First-principles data

Calculations on BiIn2SbTe6 [Pm] with SCAN+rVV10 yield a formation energy per atom of -0.20 eV/atom.
Calculations on Pb2TiZrO6 [P4mm] with HSE yield a calculated band gap Eg of 3.00 eV.